Computed values

InSbO₃ in R3m, rhombohedral; r2SCAN+rVV10; net moment 0.0 μB/atom
SrLaMnTaO₆ in Pc, monoclinic; hybrid DFT (HSE06); energy of formation -3.0 eV/atom
HfFeCu₂ in P2₁, monoclinic; DFT (r2SCAN); energy of formation -0.2 eV/atom
Nb₂Te₅ in P2₁/m, monoclinic; r2SCAN+rVV10; net moment 0.0 μB/atom
Mn3ZrS5 in C2/m; r2SCAN+rVV10; density 4.31 g/cm³; energy above competing phases 17 meV/atom; cohesive energy 4.84 eV/atom
Sc3Co3RuPd2In3 in Imm2; DFT (r2SCAN); volume 16 Å³/atom
CsGa₃Te₈Cl₁₂ in P1, triclinic; r2SCAN+rVV10; density 3.82 g/cm³; energy above competing phases 29 meV/atom; cohesive energy 2.89 eV/atom
MgZn₂P₂ in P-3m1, trigonal; LAK; volume 18 Å³/atom
MgCo₂Ga in Fm-3m, cubic; DFT (r2SCAN); density 6.84 g/cm³; energy above competing phases 148 meV/atom; cohesive energy 3.51 eV/atom; states at Fermi level 0.44 per eV per atom
Mn₇Rh₈S in Pm-3m, cubic; r2SCAN+rVV10; net moment 2.0 μB/atom
ordered Hf₀.₂₅Zr₀.₇₅O₂ in P-1, triclinic; DFT (r2SCAN); net moment 0.0 μB/atom
Ru₂O₅ in C2/c, monoclinic, bands: r2scan; DFT (r2SCAN); width W of the frontier d bands 3.20 eV; strongest hopping in the frontier d bands 0.560 eV; dimensions in which the strong hoppings join the ions 1; spread of the frontier d orbitals' levels 0.32 eV
Ag2CuAsS4 in I-42m, (213) surface; DFT (r2SCAN) (remark: may be polar); surface energy 0.3 J/m2
BaMoO₃ in Pn-3, cubic; DFT (r2SCAN); largest atomic moment 0.38 μB; magnetisation 0.12 T; size of the spin polarisation at Fermi level 8 %; lead of parallel spins over the best other order 5 meV per magnetic atom
LiV3Rh4Sb4 in P-43m; DFT (r2SCAN); density 8.01 g/cm³; cohesive energy 4.48 eV/atom
CaPtGa₂O₅ in C2/m, monoclinic; DFT (r2SCAN); density 7.33 g/cm³; energy above competing phases 119 meV/atom; cohesive energy 4.99 eV/atom